Task: estimate the r2SCAN+U+rVV10 result for alpha-LiGaO2 (R-3m) (no spin).
Answer: enthalpy of formation -2.26 eV/atom

Q: What does PBE give for TiTaCo (Fddd, no. 70)?
A: The enthalpy of formation is -0.25 eV/atom.